Computed values

ωB97M-V/SMD//B3LYP-D4 with no outer waters gives the neutral complex [Ce(OH)$_{3}$(H$_{2}$O)$_{3}$] in water (spin-1/2, in a distorted octahedral environment) a lowest Wiberg bond order from Ce to hydroxide of 0.73, a highest Wiberg bond order from Ce to hydroxide of 0.82 and a Wiberg bond order from Ce to water of 0.23.